Computed values

1. C$_{3}$HfNbTa [I4mm, tetragonal], tin-on-niobium substitution, 1 out of 5: vdW-DF average DOS within approximately ±0.4 eV of the Fermi level 0.292 states/eV per atom
2. OTl$_{2}$ [R$\bar{3}$m, rhombohedral], nanosheet, number of layers: 2: HSE03 valence band maximum below the vacuum level 5.01 eV
3. CoCu$_{2}$ (111) surface [Fm$\bar{3}$m, cubic], slab thickness = 12.8 Å: PBEsol (remark: doubtful: the cells may differ in a second way, such as a distortion that only some of them made, so their differences needn't come from the stated change) average DOS within approximately ±0.2 eV of the Fermi level 1.158 states/eV per atom, spin polarization ratio near the Fermi energy -74.16 %, highest spin magnetic moment among all atomic sites 1.585 μ_B
4. O$_{4}$SiTi [P$\bar{6}$m2, hexagonal]: HSE06 calculated width of the largest electronic gap close to E$_{F}$ 5.519 eV, calculated ε(lowest unoccupied) − ε(highest occupied) 5.519 eV
5. Bi$_{8}$I$_{2}$KNaO$_{12}$ [Immm, orthorhombic]: SevenNet-0 (machine-learned potential) volume 26.1 Å^3/atom
6. Sb$_{2}$SeTe$_{2}$, bromine-on-selenium substitution in a sheet, biaxial strain ε$_{∥}$ = +0.75%, Br doping level 25%: LAK (remark: doubtful: the moment doesn't fit the electron count, so bands are partly filled on this k-mesh) total spin moment m$_{s}$ of the cell 0.793 μ_B, highest spin magnetic moment among all atomic sites 0.066 μ_B
7. Ca$_{2}$CuGe [Amm2, orthorhombic], cadmium-on-copper substitution, 16.7% Cd doping: PBE+D3(BJ) average DOS within approximately ±0.4 eV of the Fermi level 0.603 states/eV per atom
8. AlIn$_{2}$NP$_{2}$ (11$\bar{2}$0) surface [P3m1, trigonal], slab thickness = 7.7 Å: MACE-MPA-0 (machine-learned potential) surface energy σ 0.61 J/m^2